Calculated properties

Formula; System; Theory; Nearest-neighbour distance from the molecule's C to surface Ru [Å]; Nearest-neighbour distance from the molecule's Al to surface Ru [Å]; Precursor Al height above the top non-hydrogen atom of the undisturbed layer [Å]; Q_Bader(adsorbate) [e]
bare Ru(0001) slab; "isopropoxodimethylaluminium adsorbed on a full inhibitor layer of bis(dimethylamino)dimethylsilane (bound by SiMe2(NMe2)2 → SiC6H17N2* + ½ H2; 1.9 per nm²), less one molecule per cell,, lateral cell area: 1.57 nm²"; r2SCAN+rVV10; 2.28; 2.52; -2.6; 0.15